Computed values

Crystal & Space group & System & Method & V/N [Å^3/atom] \\
\hline
CuAg7 & P4/mmm & +2% biaxial strain in the (110) plane & EAM (force field) & 16.6 \\